La doping on the Al site in an amorphous Al2O3 capacitor stack with Ru(0001) electrodes on both sides (at interface 1, 2.8 Å away from the last atomic plane of the electrode, bonded to 3×O and 2×Ru, 10.5×10¹³ cm⁻²) was studied in hybrid DFT (HSE06) (remark: one site in one model; the defect moves or rebonds away from this site; includes another atom's leaving its site; another form of the defect shifts it differently; run without spin; only its sign was checked against measurements), where its ΔΦB,n (> 0 when the effective work function increases) equals 0.01 eV.
The point defect Pt_Si in α-silicon nitride (at the 6c position, 4 × N at ⟨d⟩ = 1.74 Å) was studied in DD-RSH-CAM, where its max. stable charge state q equals 2 e and its lowest value of q among the stable charge states equals -4 e.
C at an interstitial position in the asymmetric Σ33 interface between (-2 -13 5)- and (-3 -3 2)-faced bcc Mo grains, 33.6° misorientation (site at rank 64 of 76 in descending stability according to a machine-learned interatomic potential, solute atoms per area 0.72 nm⁻²) was studied in PBEsol + Landauer transport (remark: the same calculation in r2SCAN missed its lab check on pure metals' clean boundaries), where its impurity-induced excess boundary resistance (resistance × area) equals 0.072 fΩ m², its AR equals 0.885 fΩ m², its average reflection probability R for electrons incident from the (-2 -13 5) grain equals 53.0 %, its average reflection probability R for electrons incident from the (-3 -3 2) grain equals 52.2 % and its Landauer conductance divided by cross-sectional area equals 0.5947 ×10¹⁵ S/m².
The reaction Al-O + CH3OH → Al-OCH3 + H-O of one molecule with one Al-O bond in Al2O3 (amorphous) (minimum over the sampled bonds of this type) was studied in rev-vdW-DF2 on r2SCAN+rVV10 geometries (remark: barely checked against measurements; a learned potential made the glass; probably about 0.2 eV too low, to judge by coupled cluster on molecules; the search is unsure in glasses with a metal; the molecule may have easier ways to react; the attacked bond doesn't fully break; a higher saddle may lie on the way), where its barrier height ΔE‡ relative to the infinitely separated molecule and glass equals 1.40 eV.
Within r2SCAN molecular dynamics, a recoiling Ge atom in SiGe (F-43m) (bonded to 4 Si, 144-atom cell at 0 K, kicked along [0.75 0.4 1], 54° from pointing at a bonded neighbour, on a line that passes 1.3 Å from the Ge atom 3.7 Å ahead, one trajectory after a recoil of 24.8 eV) is found to have a ΔE_pot at 668.17 fs (relative to the pristine crystal) of 12.83 eV.
Within DFT (r2SCAN), a Zn atom (bonded to 4 O; 3.54 Å from the defect) at an O vacancy (charge 0; the missing O was bonded to 2 Ga and 1 Zn; nearest metals Ga at 1.6 Å, Ga at 1.6 Å, Zn at 2.9 Å, Zn at 3.4 Å and Zn at 3.4 Å) in amorphous Ga-Zn oxide (Ga:Zn = 1:2) (remark: such values missed their lab check; a learned potential made the glass; includes a lasting rearrangement of the glass) is found to have a ⁶⁷Zn NQCC (C_Q) of 36.3 MHz and an electric-field-gradient (EFG) asymmetry η of 0.42.
the aqueous cleavage of the Ge-H bond of GeH(GeH3)2-H (a cluster model of germanium) by NH3 (3 further explicit waters, etchant at 1 mol/L, direct path with no adduct) was studied in ωB97M-V/SMD//B3LYP-D4 (remark: this method missed its lab check; ωB97M-V's barriers for Ge and SiGe are far above those from measured etch rates), where its Gibbs free energy barrier at 25 °C (largest rise from the reactants or any preceding minimum) equals 174.2 kJ mol⁻¹, its log10 of the pseudo-first-order Eyring rate constant per bond in s⁻¹ at 25 °C and 1 mol/L etchant equals -17.7 and its log10 of the dilute-limit bimolecular TST rate constant per bond in M⁻¹ s⁻¹ at 25 °C equals -17.7.
Within r2SCAN+rVV10//rev-vdW-DF2, W(110) with adsorbed AlCl3 (remark: the same calculation in rev-vdW-DF2 missed its lab check on binding energies; some starts fell apart, so it may be short-lived) is found to have a harmonic-oscillator adsorption free energy at 10 Pa, 200 °C of -1.49 eV, a harmonic-oscillator adsorption free energy at 10 Pa, 300 °C of -1.25 eV and a harmonic-oscillator adsorption free energy at 10 Pa, 400 °C of -1.01 eV.
Within RPBE//rev-vdW-DF2, SiCl2OC(CH3)(CHC(CH3)(O)) surface species on Ni/Si-terminated NiSi(111) (remark: the same calculation in rev-vdW-DF2 missed its lab check; the surface itself rearranges) is found to have a formation energy with gas-phase CH4, H2O, SiH4, HCl and H2 molecules as reference of 3.84 eV.
Os substituting for Cu at the (111) coherent twin boundary in copper (#225) was studied in DFT (r2SCAN) (remark: not checked against measurements), where its segregation energy at the site closest to the fault plane (negative = bound) equals 0.034 eV and its E_seg at the most stable site near the fault, negative for binding equals -0.016 eV.
the reaction Ru(acac)2(CO)2* → Ru(acac)(CO)2* + acac* on Ru/Si-terminated CsCl-type RuSi(110) (acac: acetylacetonate) was studied in harmonic transition-state theory on r2SCAN+rVV10//rev-vdW-DF2 (remark: the same calculation in rev-vdW-DF2 missed its lab check on barriers; DFT didn't follow the whole path), where its log10 of the forward rate constant in s⁻¹ at 200 °C equals 6.6, its log10 of the forward rate constant in s⁻¹ at 300 °C equals 7.7, its log10 of the forward rate constant in s⁻¹ at 400 °C equals 8.4, its log10 of the reverse rate constant in s⁻¹ at 300 °C, per site at unit coverages equals -7.1 and its log10 of the reaction probability per incident gas molecule at 300 °C equals -2.9.
One He atom in ZrO2 (amorphous) (passing through a ring of 4 Zr and 4 O at one periodic cell's bottleneck, centred 0.52 Å from the nearest atom of the undisturbed structure, closest contact 2.23 Å between He of the gas and O of the glass) was studied in r2SCAN+rVV10 (remark: a learned potential made the glass; bonds of the glass change), where its length of the jump through the saddle point equals 4.2 Å, its largest shift in position of a glass atom from before to after the hop equals 0.2 Å, its single-hop migration barrier from the shallower site (coarser settings) equals 0.59 eV and its activation energy for that single hop out of the deeper well (coarser computational settings) equals 1.59 eV.
Within HSE06 on r2SCAN geometries, an In atom (bonded to 5 O; to 4 O without the defect; 3.88 Å from the defect) at interstitial H (charge -1; as a hydroxyl; nearest metals Zn at 2.3 Å, In at 2.6 Å, Zn at 2.9 Å, In at 2.9 Å and Ga at 2.9 Å) in underdense amorphous InGaZnO4 of density 5.53 g/cm³ (remark: such values missed their lab check, which had only other elements; a learned potential made the glass; metals trap two of the electrons, and in HSE06 such forms are almost never as stable as charge +1) is found to have a quadrupole coupling constant C_Q of ¹¹⁵In of -147 MHz.
Within DFT (r2SCAN), the Σ13 (510)[001] symmetric tilt grain boundary in diamond-cubic C (remark: not checked against measurements; a lower structure may exist) is found to have a work of separation relative to the crystal's relaxed free surfaces of 6.83 J/m^2.
Within ωB97M-V//ωB97X-D3(BJ), the gas-phase ion-pair formation e⁻ + TaCl2(NMe2) → TaCl(NMe2)⁺ + Cl⁻ + e⁻ (remark: not checked against measurements; a ground state's spin is unsure; spin-contaminated) is found to have a thermochemical onset at 0 K of 7.97 eV.
an excess Ca atom in non-crystalline Al2O3 (EF halfway between the valence and conduction band edges) was studied in r2SCAN+rVV10 on r2SCAN geometries (remark: not checked against measurements; a learned potential made the glass), where its minimum-energy charge state q equals 2 e.
Within ωB97M-V//r2SCAN+rVV10, the reaction [C4H9O3P]H* + Mo(NtBu)2(NMe2)2 → [C4H9O3P]Mo(NtBu)2(NMe2)* + HNMe2 (Mo(NtBu)2(NMe2)2 = bis(tert-butylimido)bis(dimethylamido)molybdenum) at a full inhibitor layer of butylphosphonic acid (bound by BuPO3H2 + OH* → PC4H10O3* + H2O; 3.4 per nm²) on amorphous SiO2 with 4.1 OH per nm² (1.45 nm² cell) (remark: not checked against measurements; one patch of a glass that a learned potential made; the slab has a lower form) is found to have an E(adsorbed products) − E(separated reactants) of -1.23 eV and a reaction energy between isolated reactants and isolated products of -0.78 eV.
the Mg-doped (10-12)[1-210] symmetric tilt GB in hcp Ru (solute at the most compressed Ru site of the GB, 1 atom per 0.69 nm²) was studied in DFT (r2SCAN) (remark: this method missed its lab check), where its segregation energy relative to a substitutional site in bulk Ru (negative = favorable segregation) equals -0.29 eV.
Within HSE06-D3(BJ)//r2SCAN+rVV10 with a ωB97M-V cluster correction, the etch step (*Si)3SiH + Br2(g) → (*Si)2SiHBr + *SiBr (Br2 breaking the Si-Si back bond) on H-terminated Si(111) with one H per top-layer Si atom (cell area 1.15 nm²) (remark: r2SCAN+rVV10 missed its lab check on barriers; a ligand bridges two atoms, which the equation doesn't show; a lower path may exist; other bonds change too) is found to have an Ea,rev of 0.93 eV.
Within DLPNO-CCSD(T)/CBS//B3LYP-D4 plus ωB97M-V/SMD solvation with no outer waters and a literature proton hydration energy, the formation of [TaOF3(OH)2]²⁻(aq) and H⁺(aq) from [TaOF3(OH)(H2O)]⁻(aq) (remark: the same calculation in ωB97M-V/SMD missed its lab check; the method's mean absolute error on like measurements is 4.4 log units) is found to have a −log Ka at 25 °C of 12.1.
the gas-phase dissociative ionization e⁻ + TaEt → Ta + C2H5⁺ + 2 e⁻ was studied in CCSD(T)//ωB97X-D3(BJ) (remark: not checked against measurements; an atom's spin-orbit lowering may be too small), where its thermochemical onset at 0 K equals 10.37 eV.
Within hybrid DFT (HSE06), a substitutional fluorine impurity (F_O) in amorphous In2O3 (4-fold O site, pre-defect In–O distances 2.09/2.14/2.21/2.27 Å) (remark: a learned potential made the glass; not checked against measurements; one site in one model) is found to have a reaction energy for filling the oxygen vacancy with ½F2 (charge state 0 → +1, Fermi level at the CBM, negative if favorable) of -4.77 eV and a reaction energy for filling the oxygen vacancy with ½F2 (charge state +2 → +1, Fermi level at the CBM, negative if favorable) of -4.17 eV.
The 96 O atoms in a-InZnO (In:Zn = 2:1) (defect-free, melt-quenched sample 2) was studied in DFT (r2SCAN) (remark: such values missed their lab check; a learned potential made the glass), where its avg. ¹⁷O QCC magnitude (C_Q, all sites) equals 2.65 MHz, its mean absolute ¹⁷O quadrupolar coupling constant C_Q over the 20 sites coordinated by 3 metal atoms equals 4.17 MHz and its mean absolute ¹⁷O quadrupolar coupling constant C_Q over the 75 sites coordinated by 4 metal atoms equals 2.24 MHz.
the MnP-type NiSi(010) / 4 atomic planes of hcp Ti(0001) / bcc W(110) junction (bottom/middle/top, surface cell ratio 3:12:13, ε_max = 2.9%, in-plane rotation of close-packed rows between adjacent crystals 13° (lower interface), 0° (upper interface)) was studied in DFT (r2SCAN) (remark: an idealized interface), where its interlayer spacing (between the lower NiSi and the Ti) equals 1.94 Å, its shortest Si–Ti bond length across the NiSi(bottom)/Ti interface equals 2.49 Å and its shortest Ni–Ti bond length across the NiSi(bottom)/Ti interface equals 2.64 Å.